DFT results

r2SCAN meta-GGA predicts that orthorhombic CoZr3As2 (Pnma, orthorhombic) has a formation energy from the elements of -0.97 eV atom⁻¹.

r2SCAN+rVV10 gives K2Y2PaSe6 (C2/m) a 4p-projected electron count per Se site in the occupied bands of 4.7 and a centre of gravity of the occupied Se 4p states with respect to the top of the valence band of -3.08 eV.

r2SCAN+rVV10 predicts that CsLiAgCl3 (Cmcm) has a mean net atomic charge of Cs from Bader analysis of 0.87 e, a mean net atomic charge of Li from Bader analysis of 0.90 e, a mean net atomic charge of Ag from Bader analysis of 0.57 e and a mean net atomic charge of Cl from Bader analysis of -0.78 e.

r2SCAN meta-GGA predicts that Mg3RuGa2 (Immm) has an absorption cross section per particle volume (C_abs/V) for a small sphere immersed in water, 400 to 700 nm of 17 μm²/μm³ and an absorption cross section per particle volume (C_abs/V) for a small sphere immersed in water, 700 to 1350 nm of 6.6 μm²/μm³.

r2SCAN meta-GGA predicts that tetragonal In2TaTi3 (P4/mmm, tetragonal) has a 5p-projected electron count per In site in the occupied bands of 2.5 and an occupied In 5p band center relative to the Fermi level of -2.86 eV.

r2SCAN meta-GGA predicts that tetragonal CdZr2 (I4/mmm, tetragonal) (remark: metallic, and in good metals electrons carry most of the heat) has an electronic heat conductivity λ_e at 300 K by the Wiedemann–Franz–Lorenz law of 19 W/mK, a bulk modulus divided by modulus of rigidity of 2.56, a longitudinal speed of sound of 4.21 km s⁻¹, a shear-wave speed c_s of 2.13 km s⁻¹, a mean sound speed of 2.39 km s⁻¹, a Debye characteristic temperature of 253 K and a κ_L,min of 0.60 W/mK.

r2SCAN meta-GGA gives tetragonal Cu2Se (P4212, tetragonal) an electronic density of states at the Fermi level N(E_F) of 0.015 per eV per atom.

r2SCAN meta-GGA gives Ti3Ta2B6 (Cmmm) an interband ε_2 at 0.5 eV of 44, an interband ε_2 at 0.75 eV of 22, an interband ε_2 at 1 eV of 21, an interband ε_2 at 1.25 eV of 22, an interband ε_2 at 1.5 eV of 21 and an interband ε_2 at 2 eV of 17.

r2SCAN meta-GGA predicts that monoclinic RbC4O2N2H3S (C2/m, monoclinic) has a 2p-projected electron count per N site in the occupied bands of 3.7, a centre of gravity of the occupied N 2p states with respect to the top of the valence band of -6.77 eV, a 1s-projected electron count per H site in the occupied bands of 0.6, a centre of gravity of the occupied H 1s states with respect to the top of the valence band of -7.62 eV, a 3p-projected electron count per S site in the occupied bands of 4.5 and a centre of gravity of the occupied S 3p states with respect to the top of the valence band of -1.59 eV.

r2SCAN+rVV10 gives U2Se3S (C2/m) a mean net atomic charge of U from Bader analysis of 2.02 e, a mean net atomic charge of Se from Bader analysis of -0.97 e and a mean net atomic charge of S from Bader analysis of -1.12 e.

r2SCAN meta-GGA gives cubic RuMnNbGe (F-43m, cubic) a wavelength of the dip in reflectivity of 440 nm and a reflectivity at the dip wavelength of 54 %.

r2SCAN+U predicts that monoclinic NpPbNa2Br8 (P2/m, monoclinic) has an energy separation between the spin-up and spin-down valence band maxima of 0.01 eV and a fully spin-polarised energy range at the bottom of the conduction band of 0.83 eV.